Crystal, Case, Theory, Remark, Result
surface step NH₃* + I* → NH₂* + HI* on the Si/Ti-terminated (0001) face of Ti₅Si₃, -, RPBE//rev-vdW-DF2, "the program warned about an electronic state; the saddle has no imaginary mode on a rigid slab; the barrier may be too low, as DFT didn't follow the whole path; a much lower path may exist", "ETS − EIS, with the reactants adsorbed separately as the initial state 2.44 eV"
bare monoclinic HfO2(-111), "band of the antisymmetric C-H stretch of CH3 bonded to N (the highest in wavenumber of 3 such; 2 modes per cell) at the reacting site after the step SiMe2(NMe2)2 → SiMe2(NMe2)* + NMe2*, 1.3 nm² cell", rev-vdW-DF2, such values missed their lab check in r2SCAN+rVV10; the product may have lower forms, mean harmonic wavenumber weighted by IR intensity 3040 cm-1
wurtzite AlN with Y on 8.33% of the cation sites, "(0001) film at -1% biaxial strain, one quasi-random Al44Y4N48 cell, uniform polarization reversal through the layered hexagonal structure", PBEsol, the same calculation in r2SCAN+rVV10 missed its lab check; real films switch at far lower fields, "theoretical intrinsic coercivity from the steepest slope of the polarization-reversal path, forward 36.3 MV/cm; intrinsic switching field from the maximum slope of the energy path, backward 36.3 MV/cm"
amorphous Ga-Zn oxide (Ga:Zn = 1:5), "Ga atom (neighbours O at 1.88, 1.88 and 1.91 Å; H at 2.15 Å; nearest metal Zn at 2.86 Å; 1.57 Å from the defect) with the most spin in its sphere at an O vacancy holding one H (charge 0; as H on metal; the missing O was bonded to 1 Ga and 2 Zn; nearest metals Ga at 1.6 Å, Zn at 1.9 Å, Zn at 1.9 Å, Zn at 2.9 Å and Ga at 3.2 Å)", HSE06 on r2SCAN geometries, a learned potential made the glass; it may ionize in a larger cell; this form is never the stable one in HSE06, s contribution to the local spin moment in the PAW sphere 0.095 electrons; p-projected spin density integrated over the atomic PAW sphere 0.080 electrons; d-projected spin population within the atomic PAW sphere 0.007 electrons